Q: What does HSE06 give for a S atom occupying a Se lattice site (S_Se) (next to 5 Ag and 1 Te) in ordered Ag2Te0.5Se2.5 (space group I4/m) (1 in 15)?
A: The density of states within about 0.4 eV of the Fermi energy is 0.413 states/eV per atom.

Q: What does PBEsol give for a neutral vacancy on the O sublattice (V_O) (next to 1 Bi, 1 Ir and 1 Sc) in Sc2IrBiO8 (space group Cmmm) (24-atom cell) (remark: not the ground state; doubtful: the moment doesn't fit the electron count, so bands are partly filled on this k-mesh)?
A: The density of states within about 0.4 eV of the Fermi energy is 0.283 states/eV per atom, the spin polarization near EF is -16.80 %, the total magnetic moment per cell is 3.679 μB and the highest spin moment of any atom is 0.801 μB.

Q: What does PBEsol give for a Sn atom occupying a Ta lattice site (Sn_Ta) (16-fold site) in Ta3Nb3Co7 (space group R3m) (1 in 12)?
A: The density of states within about 0.4 eV of the Fermi energy is 1.180 states/eV per atom.

Q: What does HSE03 give for neutral antisite Si on the Ge sublattice (Si_Ge) (site 2 of 8) in SnGe4Si (space group Pm) (24-atom cell)?
A: The density of states within about 0.4 eV of the Fermi energy is 0.027 states/eV per atom.

Task: estimate the HSE06+D3(BJ) result for neutral antisite Te on the Se sublattice (Te_Se) (site 3 of 3) in TiMoSe3Te (space group P3m1) (24-atom cell).
Answer: density of states within about 0.4 eV of the Fermi energy 0.200 states/eV per atom

Task: estimate the vdW-DF-cx result for ordered VMoS2Te0.5Se1.5 (space group Pm).
Answer: density of states within about 0.4 eV of the Fermi energy 0.323 states/eV per atom, spin polarization near EF -28.25 % and highest spin moment of any atom 0.798 μB

Task: estimate the r²SCAN result for BaHfP2 (space group R-3m).
Answer: density of states within about 0.4 eV of the Fermi energy 0.153 states/eV per atom

Q: What does LDA give for Ta substituting for Ti in TiNi2ZnAl4 (space group I4/mmm) (1 in 4)?
A: The density of states within about 0.4 eV of the Fermi energy is 0.391 states/eV per atom.

Task: estimate the optB88-vdW result for neutral antisite Ru on the Y sublattice (Ru_Y) in Y2RuNi3Ga4 (space group P-4m2) (30-atom cell).
Answer: density of states within about 0.4 eV of the Fermi energy 0.581 states/eV per atom

Q: What does TASK give for a Ga atom occupying an Au lattice site (Ga_Au) (site 3 of 3) in Au5Ag (space group P-6m2) (5% Ga) (remark: doubtful: the k-mesh, or the interpolation on it, may be too coarse)?
A: The density of states within about 0.4 eV of the Fermi energy is 0.302 states/eV per atom.

Task: estimate the AM05 result for NbVAu10 (space group C2/m) (remark: not the ground state; doubtful: the run may have ended in a false, metastable or unconverged electronic or spin state).
Answer: density of states within about 0.4 eV of the Fermi energy 0.802 states/eV per atom and spin polarization near EF 21.33 %

Task: estimate the LDA result for ZrTi4N2 (space group R-3m).
Answer: density of states within about 0.4 eV of the Fermi energy 0.929 states/eV per atom

Task: estimate the LDA result for Mg2ScZn (space group P4mm).
Answer: density of states within about 0.4 eV of the Fermi energy 0.705 states/eV per atom

Task: estimate the r²SCAN+D3(BJ)-ATM result for a N atom occupying a C lattice site (N_C) (site 2 of 5) in Si8C7Ge (space group Pmm2) (1 in 14).
Answer: density of states within about 0.4 eV of the Fermi energy 0.097 states/eV per atom

Task: estimate the HISS result for a Pd atom occupying a Rh lattice site (Pd_Rh) (next to 6 Sc and 2 Zr) in Sc5ZrRh6 (space group C2/m) (1 in 18).
Answer: density of states within about 0.4 eV of the Fermi energy 0.365 states/eV per atom

Task: estimate the LDA result for Sr4CuPd3 (space group Pm).
Answer: density of states within about 0.4 eV of the Fermi energy 0.538 states/eV per atom